DFT results

We ran PBE+SOC on the (100) surface of PtPdGeSi (space group Pmn21) (5.4 Å film) and found that its workfunction is 4.6 eV.

When a (11-20) surface slab of nickel arsenide (thickness ≈ 7 Å) is calculated with PBE, the workfunction is 4.9 eV.

When tetragonal AuSn<sub>2</sub> (001) (space group I4/mmm, #139) (thickness t = 19.4 Å) is calculated with PBEsol, the workfunction is 4.4 eV.

When a (001) surface slab of MgCuAl<sub>2</sub> (approx. thickness 14 Å, Ge instead of the outermost Al) is calculated with PBE, the workfunction is 4.5 eV.

We ran AM05 on tetragonal AgCuIn<sub>4</sub> (100) (space group I422, #97) (thickness t = 13.5 Å) and found that its workfunction is 3.8 eV.

When Au<sub>Fe</sub> in a sheet of ferrous sulfide (x_Au = 12.5%) is calculated with LDA, the workfunction is 4.8 eV.

When the (100) surface of monoclinic CoGe (space group C2/m) (11.3 Å film) is calculated with r2SCAN, the workfunction is 4.5 eV.

When the (10-10) surface of WMoC2 (space group P-3m1) (5.1 Å film) is calculated with PBE, the workfunction is 4.6 eV.

We ran LDA on a sheet of Nb2MoWSe8 and found that its workfunction is 5.7 eV.

We ran LDA on the (110) surface of TiCo (space group Pm-3m) (10.4 Å film) and found that its workfunction is 4.3 eV.

When tetragonal TiTaC<sub>2</sub> (110) (space group P4/mmm, #123) (thickness t = 8.8 Å) is calculated with r2SCAN, the workfunction is 3.8 eV.

We ran PBEsol on the (001) surface of Fe2N (space group Pbcn) (4.7 Å film) and found that its workfunction is 3.7 eV.